First-principles data

At the r²SCAN+rVV10 level, KNaAu2O4 (space group C2/m) shows a magnetic moment of 0.00 μB/atom.
According to PBE, spinel-type BeP$_{2}$N$_{4}$ has a bulk modulus of 265 GPa.
At the PBE level, TaNb$_{4}$OsSi$_{2}$ (space group I4/mcm, No. 140) shows a magnetic moment of 0.00 μB/atom.
At the r2SCAN level, monoclinic Rb$_{2}$KScF$_{6}$ shows an electronic permittivity by r2SCAN of 2.06.
According to r²SCAN+U, CoMn(SeO$_{3}$)$_{2}$ (space group P2$_{1}$/c, No. 14) has a largest altermagnetic splitting of 0.18 eV, a mean altermagnetic splitting of 0.044 eV and a lead of the best altermagnetic order over the best other of 1.8 meV per magnetic atom.
At the r²SCAN+U level, Cs$_{2}$FeTiO$_{4}$ (space group I$\bar{4}$, No. 82) shows a magnetic moment of 0.00 μB/atom.
Experimentally, NiCl2 (R-3m) has a formation enthalpy of -75.5 kcal/mol, or -1.09 eV/atom (298 K). At the r²SCAN+rVV10 level, CdCl2-type NiCl$_{2}$ shows a formation energy of -1.11 eV/atom.
At the r²SCAN+U level, Cs$_{3}$NiO$_{2}$(O$_{2}$)$_{2}$ (space group P$\bar{1}$, No. 2) (remark: the magnetic order is undecided) shows a largest atomic moment of 0.78 μB, a magnetisation of 0.03 T and a lead of parallel spins over the best other order of -1 meV per magnetic atom.
According to r2SCAN, KMnCrTe$_{2}$ (space group Cccm, No. 66) has a magnetic moment of 0.00 μB/atom.
At the r2SCAN level, Ta$_{2}$Re (space group P$\bar{3}$m1, No. 164) shows a volume of 16.7 Å³/atom.
According to r2SCAN, NaNbN$_{2}$ (space group I4$_{1}$/amd, No. 141) has a calculated band gap of 0.00 eV.
According to r2SCAN, NiZr$_{4}$S$_{8}$ (space group P3m1, No. 156) has a volume of 21.1 Å³/atom.